First-principles data

Calculations on the loss of one O atom from adsorbed CH3C(CH3)O to the N/Ti-terminated TiN(100) surface, leaving CH3CCH3* and O* with r2SCAN+rVV10//rev-vdW-DF2 (remark: not checked against measurements) yield a reaction energy E_rxn, non-interacting separate adsorbates of 0.43 eV.

With r2SCAN+rVV10//rev-vdW-DF2, we obtain for SiOC(CH3)(CHC(CH3)(O)) adsorbed on Co/Si-terminated CoSi(100) (remark: the same calculation in rev-vdW-DF2 missed its lab check; some starts fell apart, so it may be short-lived; the slab's lower magnetic state isn't used) a formation energy relative to CH4(g), H2O(g), SiH4(g) and H2(g) of 3.72 eV.

With harmonic transition-state theory on rev-vdW-DF2, we obtain for the reaction MoCl5* + Al* → MoCl4* + AlCl* on Mo(110) (remark: this method missed its lab check on barriers; close to its periodic image, so may depend on the cell's size; only an estimate, as no saddle converged; further bonds break past the saddle) a log10(k_f/s⁻¹) at 200 °C, per site at unit coverages of 9.0, a log10(k_f/s⁻¹) at 300 °C, per site at unit coverages of 9.7, a log10(k_f/s⁻¹) at 400 °C, per site at unit coverages of 10.1 and a lg(k_rev/s⁻¹) at 300 °C, site-normalised, unit coverages of 0.1.

With binary-encounter-Bethe (BEB) theory on Hartree-Fock orbitals with an ωB97M-V threshold, we obtain for gaseous Hf(NEtMe) (name: (ethylmethylamido)hafnium) (remark: not checked against measurements; Hartree-Fock's electronic state may differ from DFT's) a peak electron-impact total ionization cross section (TICS) of 16.5 Å² and an incident electron energy at maximum ionization cross section of 64 eV.

With harmonic transition-state theory on RPBE//rev-vdW-DF2, we obtain for decomposition of adsorbed SiH(CH3)2 to adsorbed SiHCH3 and adsorbed CH3 on the Ru(0001) surface (remark: a bond is so stretched that an adsorbate may be little more than its pieces) a lg(k_rev/s⁻¹) at 300 °C, site-normalised, unit coverages of 5.3.

With HSE06 on r2SCAN geometries, we obtain for a Ga atom (bonded to 4 O at 1.84 to 1.91 Å) in In-Ga-Zn oxide (amorphous, 4:2:3 metal atomic ratio) (defect-free, melt-quenched sample 2) (remark: such values missed their lab check; a learned potential made the glass) a ⁷¹Ga QCC (C_Q) of 18.9 MHz.

With r2SCAN, we obtain for Sn at the Mo(001)/TiN(001) coincidence interface (solute on an Mo site 2.9 Å from the interface, one per 0.79 nm², 8:9 cell match, 45° rotation, TiN strain -0.7% and -0.7%) (remark: not checked against measurements; an idealized interface, with no sites tried inside the TiN) an impurity segregation energy with respect to the substitutional position in bulk Mo (negative = attractive) of -0.41 eV.

Calculations on a freestanding (111)-oriented cubic Fm-3m ZrO2 thin film with a thickness of 2 cation layers (symmetry-restricted, without adsorbates) with r2SCAN+rVV10 (remark: not checked against measurements) yield an energy of the parent bulk crystal relative to the bulk monoclinic (P21/c) phase of 138.1 meV per cation.

With HSE06-D3//r2SCAN+rVV10, we obtain for BCl3 adsorbate on a clean bixbyite In2O3(111) slab (adsorbed without dissociation, 0.56/nm²) (remark: not checked against measurements; at best metastable, as a reacted form is lower in r2SCAN+rVV10) an adsorption energy, negative when adsorption is favourable of -2.72 eV.

Calculations on Si-O bond cleavage in Si(OH)3-OH by HF in aqueous solution (2 additional explicit waters, etchant concentration 1 mol/L, associative mechanism, alternative to the lowest-energy path located) with ωB97M-V/SMD//B3LYP-D4 (remark: this method missed its lab check) yield a Gibbs free energy barrier at 25 °C (largest rise from the reactants or any preceding minimum) of 68.5 kJ/mol.

Calculations on the reaction O-H* + Hf(NEtMe)4 → O-Hf(NEtMe)3* + HNEtMe (Hf(NEtMe)4 = tetrakis(ethylmethylamido)hafnium) at a full inhibitor layer of acetic acid (bound by AcOH + OH* → C2H3O2* + H2O; 3.4 per nm²), less one molecule per cell, on amorphous SiO2 with 4.1 OH per nm² (1.45 nm² cell, gas at 10 Pa) with transition-state theory on ωB97M-V//r2SCAN+rVV10 (remark: not checked against measurements; one patch of a glass that a learned potential made; the separated products may be too high; the slab has a lower form; with estimated vibrations) yield an E_a,des of the gaseous product at 250 °C (Arrhenius) of 0.66 eV and a 250 °C desorption rate constant of the gaseous product, as log10(k/s⁻¹) of 11.7.

Calculations on a pair made of an O interstitial and an Al dopant on a Si site (O_i–Al_Si) in 4H-carborundum (4H polytype, charge 0, spin 1/2, on the quasi-cubic site of Si, about Cs symmetry, nucleus: C with 3 Si at 1.86 to 1.88 Å and 1 Al at 1.97 Å, 3.07 Å from the atom with the most spin) with HSE06 yield a principal ¹³C hyperfine coupling constant of smallest magnitude of 25.5 MHz, a middle principal component of the carbon-13 HFC tensor (ordered by magnitude) of 25.7 MHz, a principal ¹³C hyperfine coupling constant of largest magnitude of 41.4 MHz and a core spin-polarisation contribution to the ¹³C Fermi contact term of -5.11 MHz.

Calculations on the reaction F(g) → F(surface) on F adsorbed on clean Al(111), coverage 4.8 nm⁻² (0.83 nm² slab cell) with r2SCAN+rVV10 (remark: this method missed its lab check; a rebuilt layer, which a real surface needn't reach) yield a mean reaction energy between zero coverage and this coverage of -5.40 eV.

With ωB97X-D3(BJ), we obtain for gaseous MoO2Cl2(NMe3)⁻ (doublet, anion of: dichlorodioxo(trimethylamine)molybdenum) a distance from the molybdenum centre to a ligand oxygen atom of 1.713 Å, a smallest molybdenum–chlorine internuclear separation (central atom to ligand) of 2.387 Å, a maximum centre-to-ligand Mo–Cl distance of 2.402 Å, a distance between Mo and N of 2.382 Å, a ∠Cl–Mo–Cl of 92 deg and a minimum Cl-Mo-N angle of 85 deg.

Calculations on the gas-phase dissociative ionization e⁻ + Zr(O)H2 → ZrH2⁺ + O + 2 e⁻ with CCSD(T)//ωB97X-D3(BJ) (remark: not checked against measurements; some of this molecule's thresholds have a large triples correction) yield a thermodynamic threshold (T = 0 K) of 15.06 eV.

With RPBE//rev-vdW-DF2, we obtain for the reaction SiBr2* → SiBr* + Br* on Si-terminated hexagonal MoSi2(10-11) (remark: not checked against measurements; the surface itself rearranges) a reaction energy E_rxn, non-interacting separate adsorbates of -0.50 eV.

With B2GP-PLYP-D3(BJ)//ωB97X-D3(BJ), we obtain for O-atom loss on electron ionization of gaseous RuO3 (products: RuO2⁺ + O + 2 e⁻) (remark: not checked against measurements) a thermodynamic threshold (T = 0 K) of 14.89 eV.

With r2SCAN, we obtain for the polar Pca2₁ phase of Hf0.5Zr0.5O2 with 6.25 cat.% Ge ((111) layer under equibiaxial strain of -1%, one Hf15Zr15Ge2O64 special quasi-random cell, domain-wall-free polarization reversal through the tetragonal phase) (remark: the same calculation in r2SCAN+rVV10 missed its lab check; the tetragonal structure is distorted; real films switch at far lower fields) a forward intrinsic coercive field (maximum-slope estimate from the switching path) of 7.2 MV/cm and an intrinsic coercive field from the maximum slope of the switching path, backward of 8.3 MV/cm.

Calculations on fcc Ir(100) roughened by a two-layer-high mound of about one monolayer of its own atoms (118 Å² surface supercell) with r2SCAN + Boltzmann transport (remark: this method missed its lab check) yield a surface diffuseness 1 − p (0 = fully specular) of 0.917 and a resistivity size-effect coefficient per surface, Δρ × t, thick-film limit of 6.80 μΩ cm nm.

Calculations on a slab model of the antipolar orthorhombic Pbca Hf0.5Zr0.5O2 (010) surface (free-standing, 8 cation layers) (orientation given in the axes of a 10.0 × 5.2 × 5.1 Å cell, Hf planes alternating with Zr planes, both faces clean) with r2SCAN on r2SCAN+rVV10 geometries (remark: not checked against measurements) yield an E_surf (mean of both faces) of 1.82 J/m^2, a relative energy ΔE referenced to monoclinic P21/c bulk of 402.0 meV per cation, an energy of the parent bulk crystal relative to the bulk monoclinic (P21/c) phase of 40.9 meV per cation and an absolute electrostatic potential energy difference between the vacuum regions on either side of the slab of 0.98 eV.

With rev-vdW-DF2, we obtain for C_Se in free-standing monolayer Janus 2H-WSSe (remark: not checked against measurements) a formation energy when neutral (from graphite and solid Se) of 2.86 eV.

With HSE06 on r2SCAN geometries, we obtain for an O atom (bonded to 2 In, 1 Ga and 1 Zn; 3.42 Å from the defect) at an O vacancy holding one H (charge -1; as H on metal; the missing O was bonded to 3 In and 1 Ga; nearest metals Ga at 1.5 Å, Zn at 1.9 Å, Ga at 2.2 Å, Zn at 3.2 Å and Ga at 3.3 Å) in am-InGaZnO4 (remark: such values missed their lab check; a learned potential made the glass; metals trap two of the electrons, and in HSE06 such forms are almost never as stable as charge +1; the sign means little, as η is near 1) a ¹⁷O quadrupole coupling constant (C_Q) of 2.18 MHz.

Calculations on a N interstitial (N_i) in elemental rhodium (Rh) (space group #225) (lowest-energy site, N coordinated by 6 Rh, N from NH3 with H2 released) with r2SCAN+rVV10 on rescaled r2SCAN geometries (remark: the same calculation in r2SCAN missed its lab check on heats of solution) yield an E_sol (no ZPE) of 2.66 eV and an energy of dissolution (r2SCAN ZPVE included) of 2.23 eV.

With CCSD(T)//ωB97X-D3(BJ), we obtain for gaseous CoH2Cl (name: chlorodihydridocobalt) (remark: not checked against measurements; a ground state's spin is unsure; a species has a lower, rearranged form) an ionization energy without geometry relaxation of 9.61 eV and an EA (vertical) of 1.70 eV.